Calculated properties

Al₅PAs₃Sb in R3m by PBE+D3 -> harmonic mean of the directional hole effective masses 0.288 m0
Na₃AgO₃ in P4₂/mnm by DFT-PBEsol (remark: doubtful) -> harmonic mean of the directional hole effective masses 2.924 m0
Ca₃ZnO₄ in Pm3̄m by DFT-PBEsol (remark: doubtful) -> harmonic mean of the directional hole effective masses 1.056 m0
LaSO in Cmce, -1.5% uniaxial strain along [100] by DFT-PBE (remark: doubtful) -> harmonic mean of the directional hole effective masses 0.970 m0
MgZn5O6 in P3m1, +2% biaxial strain in the (0001) plane, other dimensions held by PBE+D3 (remark: doubtful: the differences between the cells may be largely numerical noise or rounding) -> harmonic mean of the directional hole effective masses 0.642 m0
B₅P₂As₂Sb in Imm2 by DFT-PBEsol -> harmonic mean of the directional hole effective masses 0.255 m0, VRH shear modulus G 125.8 GPa, VRH Young's modulus 291.6 GPa, ν (Hill average) 0.159, empirically predicted hardness HV 19.00 GPa
Mo₂W₂Se₅Te₃ in P3m1 by DFT (LDA) -> harmonic mean of the directional hole effective masses 1.282 m0
CdMg3Te4 in Cm by DFT (LDA) -> harmonic mean of the directional hole effective masses 0.344 m0
GeC₅ in P3m1, biaxial ε∥ = -1.2%, (0001) plane by DFT-r2SCAN -> harmonic mean of the directional hole effective masses 0.447 m0, energy difference ΔE with respect to the unstrained lattice 5.339 meV atom⁻¹, mean in-plane normal stress in the tension-positive convention -9.096 GPa
Mg₂CdZn₃O₆ in Cm, -1.5% [001] uniaxial strain by r2SCAN+D3(BJ) (remark: doubtful) -> harmonic mean of the directional hole effective masses 0.912 m0
Zr₃TiO₈ in Amm2, -1.5% [100] uniaxial strain by optB88-vdW (remark: doubtful) -> harmonic mean of the directional hole effective masses 1.761 m0
Sn₃GeS₈ in P2/m by rev-vdW-DF2 -> harmonic mean of the directional hole effective masses 0.892 m0